First-principles data

r2SCAN+rVV10 run on Al(111) with 0.9 Cl per nm² on its terrace, etch step *AlCl2 + *Cl → AlCl3(g) (the Al is an adatom, and takes Cl from the terrace), 1.10 nm² cell finished: aluminum-chlorine distance in the transition-state geometry, for the bond that forms = 3.11 angstrom, Al-Cl separation at the saddle point (bond broken in the reaction) = 2.24 angstrom, lower bound on the imaginary-mode wavenumber of the transition state = 113 cm-1